cubic iridium (space group Fm-3m), cleavage along the (310) plane, stepped cleavage, 7.19 × 7.19 Å surface cell, γ = 115°
functional: DFT (r2SCAN)
remark: not checked against measurements
relaxed W_sep (two-surface total, lowest-energy r2SCAN geometry found): 6.57 J/m2

gas-phase dissociation CoMe(CO)3 → Co(CO)3 + CH3
functional: PBE0-D3(BJ)//ωB97X-D3(BJ)
remark: not checked against measurements; the double hybrid and the other functionals disagree; a ground state's spin is unsure
energy required to break the bond at T = 0 K: 1.56 eV

[Ni(OH)3(H2O)3]⁻(aq), distorted octahedral, triplet
functional: ωB97M-V/SMD//B3LYP-D4 with no outer waters
smallest WBI between Ni and coordinated OH⁻: 0.23
max. WBI(Ni–OH): 0.25
lowest Wiberg index between nickel and an aqua ligand: 0.10
highest Wiberg bond index (WBI) between Ni and a coordinated water molecule: 0.12

HI(ads) on bare cubic-phase TaN(100), distorted, coverage 0.65 per nm², reacted: split into I (on Ta) and H (on Ta), 1 I-H bond opened
functional: RPBE
remark: the same calculation in r2SCAN+rVV10 missed its lab check; the thin slab distorts; the surface is metastable, as it has a lower form; other products may be lower
energy change on reactive adsorption of the gas-phase molecule (negative if exothermic): -2.14 eV

Ruddlesden-Popper-type Sr2HfO4, (001) epilayer, biaxial strain 0%, SG P42/ncm, ideal R-P axes, a ≤ b
functional: PBEsol on r²SCAN+rVV10 geometries
remark: this method missed its lab check
high-frequency dielectric constant along a: 4.09
ε∞ along b: 4.09
optical dielectric constant along the c axis: 4.09

S in place of one Si atom in the top plane of the Si-terminated TaSi2(10-12) surface, S relaxes off the site
functional: RPBE on rescaled rev-vdW-DF2 geometries
remark: the same calculation in rev-vdW-DF2 missed its lab check on pure metals
S_Si defect formation energy with chemical potentials from gas-phase H2S minus H2 for S and the elemental solid for Si: -0.52 eV
segregation energy relative to the equivalent site 4.2 Å below the surface (negative if this site is favored): -1.76 eV

gas-phase electron-impact dissociative ionization e + WBr5 → WBr4⁺ + Br + 2e
functional: PBE0-D3(BJ)//ωB97X-D3(BJ)
remark: not checked against measurements
thermochemical threshold at 0 K: 9.87 eV

amorphous InGaZnO_x (In/Ga/Zn molar ratio 2/1/2), O atom (bonded to 3 In and 1 Zn; 3.94 Å from the defect) at an O vacancy (charge 0; the missing O was bonded to 3 In; nearest metals In at 1.8 Å, In at 1.9 Å, In at 2.5 Å, In at 3.2 Å and Zn at 3.5 Å)
functional: DFT (r2SCAN)
remark: such values missed their lab check; a learned potential made the glass
¹⁷O quadrupole coupling C_Q (eQV_zz/h): -2.50 MHz
quadrupolar asymmetry parameter ηQ: 0.31

gas-phase oxidative addition RhCp(CO) + H2O → RhHCp(OH)(CO)
functional: CCSD(T)//ωB97X-D3(BJ)
remark: the same calculation in ωB97M-V missed its lab check on activation energies; its basis overbinds saddles with such heavy atoms, so the barrier is probably too low
enthalpy of activation at 298 K (singlet pathway, from separated reactants): 6.8 kJ mol⁻¹

second intermediate in the aqueous cleavage of the Si-Si bond of SiH(OH)-SiH2 in the ring SiH(OH)(SiH2)4 (a cluster model of amorphous silicon) by HF, 3 further explicit waters, etchant at 1 mol/L, associative path; at this point: with the bond broken and a new group on the center
functional: ωB97M-V/SMD//B3LYP-D4
IAO partial charge of the central Si: 1.26 e
q_IAO(leaving Si): -0.30 e
Wiberg bond index of the newly formed Si–F bond: 0.58

amorphous In-Zn oxide (In:Zn = 1:3), O atom (bonded to 1 In and 3 Zn; to 1 In and 4 Zn without the defect; 3.79 Å from the defect) at interstitial H (charge -1; as a hydroxyl; nearest metals In at 2.4 Å, Zn at 2.5 Å, Zn at 2.6 Å, Zn at 2.8 Å and Zn at 2.9 Å)
functional: DFT (r2SCAN)
remark: such values missed their lab check; a learned potential made the glass; it may ionize in a larger cell; metals trap two of the electrons, and in HSE06 such forms are almost never as stable as charge +1; includes a lasting rearrangement of the glass
¹⁷O quadrupole coupling C_Q (eQV_zz/h): 1.96 MHz
quadrupolar asymmetry parameter ηQ: 0.41

α-cristobalite SiO2(101) slab bearing 4.9 single silanols (≡Si-OH) per square nanometer of surface, band of the C-H stretch of CH bonded to two C and Ru (4 modes per cell) at the reacting site after the step O-H* + Ru(EtCp)(dmpd) → O-Ru(EtCp)* + Hdmpd (dmpd = 2,4-dimethylpentadienyl), 1.6 nm² per periodic cell
functional: DFT-PBEsol
remark: the product may have lower forms
avg. bond length (stretching bonds): 1.093 angstrom

bare, unpassivated (-111) surface of the monoclinic polymorph of ZrO2, surface O atom (bonded to 3 Zr; 0.4 Å below the surface's top heavy atom; one of 6 alike)
functional: r²SCAN+rVV10
d_min(O–Zr): 2.08 angstrom
distance from O to its farthest bonded Zr neighbor: 2.27 angstrom

amorphous InGaZnO_x (In/Ga/Zn molar ratio 2/2/1), O atom (bonded to 2 In and 2 Ga at 2.09 to 2.25 Å), quenched structure 7, no defects
functional: LAK on r²SCAN geometries
remark: such values missed their lab check; a learned potential made the glass
¹⁷O quadrupole coupling C_Q (eQV_zz/h): 2.85 MHz

fcc Cu(111) / Sc-terminated C15 Al2Sc(111) junction, bottom-up layer order, 4:1 surface-cell ratio, up to 2.8% applied strain, close-packed rows parallel
functional: LAK + Landauer transport
remark: the same calculation in r2SCAN missed its lab check on sharp joins of pure metals; an idealized interface
AR: 1.48 fΩ m²
average probability that an electron coming from the lower Cu is reflected: 68.6 %
mean reflection probability, electrons incident from upper Al2Sc: 34.9 %
area-normalised Landauer conductance, G/A: 0.3494 ×10¹⁵ S/m²

single Cu adatom at an A-type step on Cu(111) with 50% Ti in the edge row, at every other site
functional: transition-state theory on PBEsol
remark: the same calculation in r2SCAN+rVV10 missed its lab check on barriers; the added element's arrangement is assumed; the prefactor is assumed, and may be tenfold off
frequency per pathway of exchange descent at the step edge at 25 °C: 6.6e+09 s⁻¹
frequency per pathway of exchange descent at the step edge at 100 °C: 2.1e+10 s⁻¹
frequency per pathway of exchange descent at the step edge at 250 °C: 7.8e+10 s⁻¹

ordinary Ga–O bond in the vicinity of the interface of amorphous HfO2 on amorphous InGaZnO4, 1.4 Å into the amorphous InGaZnO4 from interface 2, total charge 0, reaction: among the atoms of Ga-O + H2, a step that breaks Ga-O and H-H and forms Ga-O, In-H, Zn-O and O-H
functional: HISS
remark: one path at one site in one model; a more direct path may be much lower; not checked against measurements
forward energy barrier: 1.03 eV
reverse energy barrier: 1.21 eV

yttrium and silicon co-doped monoclinic ZrO2 (P21/c) on 6.25% and 3.12% of cation sites respectively, with 1.56% of O sites vacant for charge compensation, stress-free, Zr29Y2SiO63 SQS supercell, one configuration
functional: r²SCAN+rVV10
calculated density: 5.648 g/cm³
effective polar phonon frequency ω_eff: 345 cm⁻¹

CHC* + O* → C2* + OH* on Ru(10-15)
functional: r²SCAN+rVV10//rev-vdW-DF2
remark: the same calculation in rev-vdW-DF2 missed its lab check; a lower path, on which other bonds change too, may exist
barrier height from the separately adsorbed reactants: 2.18 eV

free pair of neutral hafnium and gold atoms, head-on approach along the lowest potential curve found, at the stated c.m. energy
functional: scalar-relativistic r²SCAN
remark: not checked against measurements
apsis of the collision at 300 eV: 0.998 angstrom
apsis of the collision at 1000 eV: 0.767 angstrom
apsis of the collision at 3000 eV: 0.582 angstrom

low-density amorphous InGaZnO4 (4.75 g/cm³), O atom (bonded to 1 Ga and 2 Zn; 3.61 Å from the defect) at an O vacancy holding one H (charge +1; as H on metal; the missing O was bonded to 1 In and 2 Ga; nearest metals In at 2.0 Å, Ga at 2.7 Å, Ga at 2.9 Å, Zn at 3.2 Å and Zn at 3.3 Å)
functional: DFT (r2SCAN)
remark: not checked against measurements; a learned potential made the glass; includes a lasting rearrangement of the glass; without the cell's charged background, about 0.2 eV higher per unit of positive charge; with the core hole its sign may differ
initial-state O 1s binding energy relative to the average for oxygen in the defect-free film: 0.66 eV
O 1s BE shift (initial state only, same atom, defective minus pristine): 0.09 eV

rearranged configuration of F-bearing a-HfO2 after F-for-O substitution (5.0 O nm⁻², 2 F per O), 1.20 nm² slab cell
functional: r²SCAN+rVV10
remark: a rebuilt layer, which a real surface needn't reach; one patch of a glass that a learned potential made
mean atoms-in-molecules (AIM) charge by Bader partitioning for added F with Hf coordination number 2: -0.76 e
mean F-Hf bond length for added fluorine bonded to 2 Hf: 2.108 angstrom

free pair of neutral boron and cobalt atoms, lowest-energy state found, with respect to the isolated atoms
functional: scalar-relativistic Hartree-Fock
remark: not checked against measurements
interaction potential at an internuclear distance of 0.35 Å: 772.2 eV
interaction potential at an internuclear distance of 0.4 Å: 551.9 eV
interaction potential at an internuclear distance of 0.45 Å: 404.5 eV
interaction potential at an internuclear distance of 0.5 Å: 298.8 eV
interaction potential at an internuclear distance of 0.6 Å: 163.8 eV
interaction potential at an internuclear distance of 0.7 Å: 91.20 eV

epitaxial Co strained to the in-plane lattice of Fe(100)
functional: r²SCAN+rVV10
remark: this method missed its lab check on wetting; the reference is hcp Co, though this method puts fcc lower
incremental formation energy per atom of layer 1 vs. unstrained bulk metal (negative values indicate wetting): -0.05 eV
ΔEf (ML 2) per atom vs. unstrained bulk metal: -0.10 eV
ΔEf (ML 3) per atom vs. unstrained bulk metal: -0.12 eV
areal energy cost of depositing the first monolayer from the bulk metal (negative if favorable): -0.09 J/m2

antipolar orthorhombic (Pbca) HfO2 with V on 3.12% of the cation sites and N on 1.56% of the anion sites, stress-free, one quasi-random Hf31VO63N cell
functional: DFT (LDA)
remark: not checked against measurements
energy above the polar orthorhombic phase (Pca2_1): -17.0 meV per formula unit

L21 ScNi2Ga, DFT-r2SCAN optimised crystal structure
functional: LAK
vF (Fermi-surface average): 4.93 ×10⁵ m/s

rutile TiO2 with 2 Al for Ti and 1 O vacancy in 16 formula units, lowest arrangement found, (110) film at +1% biaxial strain, space group Cm, the ideal rutile cell's axes a ≤ b, single domain at 0 K and fixed strain
functional: DFT-PBEsol
remark: the same calculation in r2SCAN+rVV10 missed its lab check; the rutile cell can't hold a distortion that may lower it; for one orientation of the dopants; the cell is polar, so this may be a frozen ferroelectric's response; undoped rutile TiO2 comes out much too soft
out-of-plane dielectric constant between fields of ±1 MV/cm: 70.8
induced polarization along the film normal at E = 1 MV/cm (stiffer bias polarity): 6.14 μC/cm²
electrostatic energy density stored at 1 MV/cm in the dielectrically stiffer direction along the film normal: 3.04 J/cm³

free-standing 2H-phase MoS2 monolayer with one S atom replaced by CH
functional: hybrid DFT (HSE06)
remark: a lower bound, as the guest's own compounds aren't counted; not checked against measurements
formation energy of the neutral defect under Mo-rich conditions, with C from graphite and H from H2 gas: 1.45 eV
formation energy of the neutral defect under S-rich conditions, with C from graphite and H from H2 gas: 2.91 eV

amorphous MoO3 with 4.1 × 10¹⁴ OH/cm² (model of Mo native oxide), inhibitor layer of 3-hexyne (bound by hexyne + H* → C6H11*), in-plane cell area 1.46 nm²
functional: optB88-vdW//r²SCAN+rVV10
remark: r2SCAN+rVV10 missed its lab check on layers' densities and losses; one patch of a glass that a learned potential made
saturation density of molecules, until sites are exhausted or further molecules bind over 0.6 eV more weakly than the first: 2.7 molecules per nm²

tetragonal (P42/nmc) ZrO2 with Si on 12.5% of the cation sites, the dopants occupying adjacent cation planes in turn, normal to the b axis of the polar phase, fully relaxed Zr28Si4O64 supercell
functional: DFT-PBEsol
remark: not checked against measurements
mean optical dielectric constant: 5.38

the reaction CpH* → (Cp)* + H* on Si-terminated hexagonal MoSi2(10-11)
functional: RPBE//rev-vdW-DF2
Ea from the adsorbed reactant: 1.07 eV
apparent activation energy relative to the gas-phase reactant: 0.66 eV

amorphous In-Ga-Zn oxide (In:Ga:Zn = 5:1:6), In atom (neighbours O at 2.11, 2.12, 2.14 and 2.19 Å; nearest metal Zn at 3.08 Å; 1.71 Å from the defect) with the most spin in its sphere at an O vacancy (charge +1; the missing O was bonded to 4 In; nearest metals In at 1.7 Å, In at 2.2 Å, In at 2.3 Å, In at 2.4 Å and Zn at 3.7 Å)
functional: DFT (r2SCAN)
remark: a learned potential made the glass; it may ionize in a larger cell; this form is never the stable one in HSE06
s-channel spin population in the atom's projector augmented-wave sphere: 0.070 electrons
p component of the local spin magnetization in the PAW sphere: 0.040 electrons
local d spin magnetization in the PAW sphere: 0.004 electrons